First-principles data

At the r²SCAN+rVV10 level, In2 S2 Se1 in I41md, tetragonal (at 300 K) shows a wavenumber below which vibrational modes carry 50% of the heat current of 23 cm-1 and a wavenumber below which vibrational modes carry 90% of the heat current of 136 cm-1. At the DFT-r2SCAN level, SC16 gallium arsenide in Pa-3, cubic (at 600 K) shows a wavenumber below which vibrational modes carry 50% of the heat current of 46 cm-1 and a wavenumber below which vibrational modes carry 90% of the heat current of 118 cm-1. According to DFT-r2SCAN, La3SiN4F in Pnma (at 600 K) has a wavenumber below which vibrational modes carry 50% of the heat current of 54 cm-1 and a wavenumber below which vibrational modes carry 90% of the heat current of 389 cm-1. At the r²SCAN+U level, K1 Li1 Mn1 O2 in C2/m, monoclinic (at 300 K) shows a wavenumber below which vibrational modes carry 50% of the heat current of 71 cm-1 and a wavenumber below which vibrational modes carry 90% of the heat current of 221 cm-1. At the DFT-r2SCAN level, Mn1 Rh1 Si1 Ti1 in F-43m, cubic (at 600 K) shows a wavenumber below which vibrational modes carry 50% of the heat current of 140 cm-1 and a wavenumber below which vibrational modes carry 90% of the heat current of 278 cm-1. According to r²SCAN+rVV10, ordered Mg0.2Cd0.8Se in R3m, rhombohedral (at 300 K) has a wavenumber below which vibrational modes carry 50% of the heat current of 29 cm-1 and a wavenumber below which vibrational modes carry 90% of the heat current of 82 cm-1. At the r²SCAN+rVV10 level, BaGeSiS4 in P21/m (at 600 K) shows a wavenumber below which vibrational modes carry 50% of the heat current of 33 cm-1 and a wavenumber below which vibrational modes carry 90% of the heat current of 132 cm-1. According to DFT-r2SCAN, Ag1 Cu1 P1 S4 in I-4, tetragonal (at 300 K) has a wavenumber below which vibrational modes carry 50% of the heat current of 27 cm-1 and a wavenumber below which vibrational modes carry 90% of the heat current of 78 cm-1. According to DFT-r2SCAN, Ir1 O6 Ru1 Sr1 in P312, trigonal (at 300 K) has a wavenumber below which vibrational modes carry 50% of the heat current of 62 cm-1 and a wavenumber below which vibrational modes carry 90% of the heat current of 158 cm-1. At the DFT-r2SCAN level, Dy2 Hf1 S5 in Pnma, orthorhombic (at 300 K) shows a wavenumber below which vibrational modes carry 50% of the heat current of 41 cm-1 and a wavenumber below which vibrational modes carry 90% of the heat current of 106 cm-1. According to DFT-r2SCAN, AgSnO(PO4) in C2/c (at 300 K) has a wavenumber below which vibrational modes carry 50% of the heat current of 73 cm-1 and a wavenumber below which vibrational modes carry 90% of the heat current of 264 cm-1. At the DFT-r2SCAN level, Zr2InN MAX phase (at 300 K) shows a wavenumber below which vibrational modes carry 50% of the heat current of 100 cm-1 and a wavenumber below which vibrational modes carry 90% of the heat current of 181 cm-1. At the DFT-r2SCAN level, Bi1 Ga1 Pd2 Zr2 in I-42d, tetragonal (at 300 K) shows a wavenumber below which vibrational modes carry 50% of the heat current of 45 cm-1 and a wavenumber below which vibrational modes carry 90% of the heat current of 104 cm-1. At the r²SCAN+rVV10 level, Nb2 S9 in P-1, triclinic (at 300 K) shows a wavenumber below which vibrational modes carry 50% of the heat current of 38 cm-1 and a wavenumber below which vibrational modes carry 90% of the heat current of 105 cm-1. According to DFT-r2SCAN, Cl2 Cu2 O6 Sr1 Te2 in P21, monoclinic (at 300 K) has a wavenumber below which vibrational modes carry 50% of the heat current of 37 cm-1 and a wavenumber below which vibrational modes carry 90% of the heat current of 106 cm-1. At the r²SCAN+rVV10 level, Cs1 Gd1 S2 in R-3m, rhombohedral (at 300 K) shows a wavenumber below which vibrational modes carry 50% of the heat current of 49 cm-1 and a wavenumber below which vibrational modes carry 90% of the heat current of 106 cm-1.